crystal & symmetry & method & remark & excess enthalpy over a mechanical mixture of P3221 PbBPO5 and P3221 SrBPO5 [meV/atom] \\
\hline
Pb2SrB3P3O15 & C2 & optB86b-vdW & doubtful: it includes the strain energy of another functional's geometry & -0.127 \\